First-principles data

Heusler Co₂NbAl
functional: r²SCAN+rVV10
lead of parallel spins with both orders on one structure: 129.8 meV per magnetic atom
change of the lead of parallel spins for each 1% more volume: -3.04 meV per magnetic atom
size of the moments with parallel spins over that in the opposed order: 0.93
excess volume of parallel spins over the opposed order: -0.92 %

MnCo₃Si₄ in R3, No. 146
functional: DFT-r2SCAN
lead of parallel spins with both orders on one structure: 27.0 meV per magnetic atom
change of the lead of parallel spins for each 1% more volume: -0.46 meV per magnetic atom
size of the moments with parallel spins over that in the opposed order: 1.23
excess volume of parallel spins over the opposed order: -0.15 %

Mn2AlSi in I4/mmm
functional: DFT-r2SCAN
lead of parallel spins with both orders on one structure: -74.9 meV per magnetic atom
change of the lead of parallel spins for each 1% more volume: -8.86 meV per magnetic atom
size of the moments with parallel spins over that in the opposed order: 0.86

Cs2PaSe3 in Cmcm
functional: DFT-r2SCAN
lead of parallel spins with both orders on one structure: -0.9 meV per magnetic atom
change of the lead of parallel spins for each 1% more volume: -0.04 meV per magnetic atom
size of the moments with parallel spins over that in the opposed order: 1.00
excess volume of parallel spins over the opposed order: -0.01 %

NiRh₄Si₂ in R3̄m, No. 166
functional: DFT-r2SCAN
lead of parallel spins with both orders on one structure: 28.7 meV per magnetic atom
change of the lead of parallel spins for each 1% more volume: 1.41 meV per magnetic atom
size of the moments with parallel spins over that in the opposed order: 1.32
excess volume of parallel spins over the opposed order: 0.11 %